[r2SCAN+U] Co₄B₆O₁₃ (I4̄3m): modulus of rigidity = 94 GPa, E = 243 GPa
[the Boltzmann equation for a metal (r2SCAN, scaled by Ziman's formula, with PBEsol's spin-orbit correction)] Lu₃BiSb₂ (P3̄m1), spin-orbit: if heavy: ρ_ph(77 K) from Ziman's formula (r2SCAN, with any SOC correction) = 5.16 uOhm cm
[r2SCAN] Hf₃TiAl₃ (P6mm): E_form = -0.46 eV/atom
[r2SCAN] CeSbNTe₂ (R3̄m), (0001) surface: specific surface energy = 0.04 J m-2
[r2SCAN] Mn₈InSn₃S₁₆ (Pmmm): compression modulus = 62 GPa
[r2SCAN] Tl₂CuCdScTe₄ (Cm): E_form = -0.68 eV/atom
[r2SCAN] Ni₃CuSi₄ (Pm): average volume per atom = 12.2 Å³ per atom
[r2SCAN+rVV10] Cs₆BeBi₂Te (R3̄m), temperature: 300: highest principal lattice thermal conductivity (LTC) at room temperature from an r2SCAN phonon BTE calculation = 0.52 W/m·K, directionally averaged lattice thermal conductivity κ_l at room temperature for a monoisotopic composition (Peierls–Boltzmann equation, r2SCAN) = 0.49 W/m·K, four-phonon scattering fraction for heat-carrying modes at room temperature from the Boltzmann transport equation with r2SCAN = 16.3 %, phonon mean free path at which the normalized cumulative κ_L reaches 0.5 (BTE with r2SCAN, T = 300 K) = 13.8 nm, r2SCAN-BTE κ_l ∥ a at room temperature = 0.52 W/m·K, κ_L along b at room temperature (r2SCAN, phonon BTE) = 0.52 W/m·K
[r2SCAN] Fe₄CoNi₂ (R3̄m), (202̄5) surface: specific surface energy = 2.56 J m-2
[r2SCAN] rock-salt LiF: ρ = 2.71 g/cm^3, atomization energy per atom = 4.40 eV/atom [lab value: density 2.638 g/cm³ (halite type, X-ray density), cohesive energy 849 kJ/mol (enthalpy of atomization)]
[r2SCAN+U] CuPt₂SnO₇ (P1̄): magnetic moment = 0.00 μB per atom
[r2SCAN] MgBe3GeN4 (P3m1): E_form = -0.89 eV/atom
[perturbation theory (r2SCAN)] BeTe (F-43m), temperature: 900, bands: hse06, carriers: electrons, doping: 19: high-frequency dielectric constant used as input to AMSET = 6.9
[r2SCAN] Fe₂CoNi (Pmmm), (110) surface: specific surface energy = 2.09 J m-2
[r2SCAN] Te₃Se₃ (R3), carriers: holes, per-atom: 0.1: r2SCAN superconducting transition temperature at a doping of 0.1 holes per atom = 15.6 K, superconducting critical temperature T_c at a hole doping of 0.1 per atom (anisotropic theory, r2SCAN) = 15.4 K, λ (r2SCAN, 0.1 holes/atom) = 3.12, ω_log (r2SCAN, 0.1 holes/atom) = 5.2 meV
[r2SCAN] NiGe (P4/nmm): ρ = 8.41 g/cm^3, atomization energy per atom = 4.41 eV/atom, DOS at E_F = 0.286 per eV per atom